DFT results

r²SCAN0 predicts that CuCaP2O7 (P2_1/c) has a calculated electronic band gap of 5.85 eV.
r²SCAN+D4 gives CdHgSBr (Cmmm) a ΔEf of -0.35 eV per atom.